[r2SCAN] Mo₂InCuO₈ (C2/c), temp. 600 K: lattice thermal conductivity along the a axis = 1.7 W m-1 K-1, lattice thermal conductivity along [010] = 1.2 W m-1 K-1, lattice thermal conductivity along the c axis = 2.7 W m-1 K-1